DFT results

L12 Pd3Pt (space group Pm-3m)
functional: DFT-PBE
remark: doubtful
electronic DOS in a window of about ±0.4 eV centered on the Fermi energy: 1.609 states/eV per atom